First-principles data

When Pt5Rh in Cmmm (+1.5% (010) biaxial strain) is calculated with DFT-PBEsol, the average volume per atom is 15 A^3/atom.
We ran EV93 on B2AsSb in P-4m2 (-0.75% uniaxial strain along [001]) and found that its theoretical energy gap is 1.0 eV.